{"formula": "2H-molybdenum(IV) telluride", "case": "point defect Zr_Mo", "xc": "DD-RSH-CAM", "distance from the Zr atom to its nearest neighbour, Te (charge 0) [Å]": 2.81, "displacement of the Zr atom from the lattice site (charge 0) [Å]": 0.03, "distance from the Zr atom to its nearest neighbour, Te (charge -1) [Å]": 2.82, "displacement of the Zr atom from the lattice site (charge -1) [Å]": 0.05}
{"formula": "α-As2Te3", "sg": "C2/m", "case": "Zr on As's site, on the 4i site with 6 Te neighbours at a mean 2.87 Å", "xc": "DD-RSH-CAM", "remark": "this charge state isn't settled", "distance from the Zr atom to its nearest neighbour, Te (charge +1) [Å]": 2.83, "displacement of the Zr atom from the lattice site (charge +1) [Å]": 0.26, "distance from the Zr atom to its nearest neighbour, As (charge -3) [Å]": 2.68, "displacement of the Zr atom from the lattice site (charge -3) [Å]": 0.55}